DFT-r2SCAN predicts that ScMgAu4Al2 (R-3m) has a real relative permittivity (n² − k²) at 633 nm of -12 and an imaginary part of the dielectric function at 633 nm of 16.

DFT-r2SCAN gives Ag6ZnIn2 intermetallic (P42/mnm) a real relative permittivity (n² − k²) at 633 nm of -18 and an imaginary part of the dielectric function at 633 nm of 11.

DFT-r2SCAN predicts that Sr2PdCuIn4 intermetallic (Amm2) has a real relative permittivity (n² − k²) at 633 nm of -1.5 and an imaginary part of the dielectric function at 633 nm of 16.

DFT-r2SCAN gives TiNbGe2Sb2 (P4mm) a real relative permittivity (n² − k²) at 633 nm of 23 and an imaginary part of the dielectric function at 633 nm of 21.